Sc2Zn2Sn [P4/mbm] by DFT-HSE06 → N(E) within ~0.4 eV of EF 0.343 states/eV per atom
LaNiO3 [R-3c], Hf substituting for Ni, 12.5% Hf by DFT (LDA) → N(E) within ~0.4 eV of EF 0.341 states/eV per atom
La2Rh3NiAs4 [P-4m2] by DFT-PBEsol → N(E) within ~0.4 eV of EF 0.629 states/eV per atom
Hf4PdCu [Cmmm], neutral Pd(Cu), 36-atom supercell by DFT-HSE06 → N(E) within ~0.4 eV of EF 0.506 states/eV per atom
Mo15Co [Pm-3m], Pb substituting for Mo (site 4 of 4), 1 in 30 by DFT-PBEsol → N(E) within ~0.4 eV of EF 0.757 states/eV per atom, near-EF spin polarization -3.04 %, net magnetic moment of the simulation cell (spin only) 3.029 μ_B, largest single-site spin moment (m_max) 1.442 μ_B
ZrCu9In2 [R-3m], neutral In(Cu) (site 3 of 3), 36-atom supercell by WC → N(E) within ~0.4 eV of EF 0.407 states/eV per atom
RuIr [Cm], neutral v(Ir) (site 4 of 5), 30-atom supercell by DFT-HSE06 → N(E) within ~0.4 eV of EF 0.749 states/eV per atom
FePd9Ag2 [P4/mmm] by r²SCAN+rVV10 → N(E) within ~0.4 eV of EF 0.810 states/eV per atom, near-EF spin polarization -26.16 %, largest single-site spin moment (m_max) 3.609 μ_B
Yb3Pt4 [R-3], Au substituting for Pt (site 1 of 3), 1 in 16 by DFT-HSE06 → N(E) within ~0.4 eV of EF 1.360 states/eV per atom
Hf3Zr3CN3 [P1], neutral Hf-on-Zr antisite (next to 2 C and 4 N), 30-atom cell by DFT-r2SCAN → N(E) within ~0.4 eV of EF 0.502 states/eV per atom
Co3Cu3Te8 [R-3m], neutral Cu-on-Te antisite (next to 2 Co and 2 Cu), 28-atom cell by DFT (LDA) → N(E) within ~0.4 eV of EF 0.569 states/eV per atom
ZrTi2N3 [P-3m1], P substituting for N (site 2 of 4), 1 in 24 by HSEsol → N(E) within ~0.4 eV of EF 0.308 states/eV per atom
Hf2WCr3 [R-3m], Zr substituting for Hf, 6.25% Zr by DFT-PBEsol → N(E) within ~0.4 eV of EF 0.681 states/eV per atom
TiNiAl2 [P3m1], Au(Ni), substituted fraction x = 1/9 by OFR2 → N(E) within ~0.4 eV of EF 0.697 states/eV per atom
BaPt2As [Fddd] by OFR2 → N(E) within ~0.4 eV of EF 0.388 states/eV per atom
HfMoN [P4/nmm], Zr(Hf), Zr doping level: 12.5% by r²SCAN+SOC → N(E) within ~0.4 eV of EF 0.383 states/eV per atom
NbMoS2Se2 [Pmm2], neutral O(i), 24-atom supercell by r²SCAN+D3(BJ) → N(E) within ~0.4 eV of EF 0.412 states/eV per atom
Ba2RuRhGe2 [P-4m2], neutral Rh vacancy, 24-atom cell by DFT-HSE06 → N(E) within ~0.4 eV of EF 0.485 states/eV per atom
NiAgCu3 [Cm] by DFT-PBEsol → N(E) within ~0.4 eV of EF 0.581 states/eV per atom, largest single-site spin moment (m_max) 0.000 μ_B
HfNi2Si2 [I4/mmm], Li substituting for Si, 10% Li by DFT-HSE06 → N(E) within ~0.4 eV of EF 0.396 states/eV per atom
TiCu2 [Fd-3m] by DFT (LDA) → N(E) within ~0.4 eV of EF 1.246 states/eV per atom, near-EF spin polarization 30.04 %, largest single-site spin moment (m_max) 1.031 μ_B
Ti2CO [I41/amd], Si substituting for C, 1 in 8 by DFT-PBEsol → N(E) within ~0.4 eV of EF 0.402 states/eV per atom
YNi4Sb2 [P42/mnm], neutral Sb(Y), 28-atom supercell by DFT-r2SCAN → N(E) within ~0.4 eV of EF 0.760 states/eV per atom
NbVB [I4/mmm], neutral Va(Nb), 30-atom supercell by r²SCAN+SOC → N(E) within ~0.4 eV of EF 0.482 states/eV per atom